r²SCAN+rVV10 run on HfO2 (T phase, P42/nmc symmetry), clamped to the polar phase's (011) plane at -1% biaxial strain, in its own lowest orientation (remark: the tetragonal cell is distorted, and is tetragonal only on average) finished: effective coordination number of Hf = 6.4, mean bond length of Hf = 2.127 Å, effective coordination number of O = 3.2, mean bond length of O = 2.129 Å